Computed values

1. CrFeCoSn (space group F-43m): DFT (r2SCAN) (remark: doubtful) ΔEf 0.18 eV/atom
2. Li2Si (space group R-3m): DFT (r2SCAN) a 4.345 Å, length of lattice vector c 18.49 Å, mass per unit volume 1.383 g cm⁻³, mean nearest-neighbour distance 2.512 Å; vs observed: Li2Si (C2/m): density 1.364 g/cm³
3. Ga2Al2As3Bi (space group Fmm2): PET-MAD-S 1.6 (machine-learned potential) bulk modulus B0 60 GPa
4. Ba2HfSe4 (space group I4/mmm), biaxial ε∥ = +1.5%, (001) plane: PET-OMAD-S+D3(BJ) (machine-learned potential) (remark: without LO-TO splitting) highest-frequency Γ mode without LO–TO splitting 236 1/cm
5. BaTiS3 (space group R-3c): PBEsol+DMFT long-time d-shell moment in the paramagnet (maximum over sites) 0.028 Bohr magnetons, largest instantaneous d-shell magnetic moment 1.463 Bohr magnetons
6. KIrSe2 (space group R-3m): hybrid DFT (HSE06) computed bandgap 1.96 eV
7. HgCdTe2 (space group Pmc21): hybrid DFT (HSE06) computed bandgap 0.72 eV
8. SrAuSn2Si (space group I4mm): hybrid DFT (HSE06) volume 24.6 Å³/atom
9. La3Ti3Al2C2 (space group Fmmm): SCAN ΔEf -0.22 eV/atom
10. TiCr5Se6 (space group P-31m): DFT (r2SCAN) (remark: doubtful) volume 18.9 Å³/atom
11. WRuSiGe3 (space group Cm): PET-OMAD-S (machine-learned potential) lowest optical phonon frequency at Γ (imaginary shown as negative) 111.5 1/cm
12. CuGaSnTe4 (space group I-4): DFT (LDA) volume 29.7 Å³/atom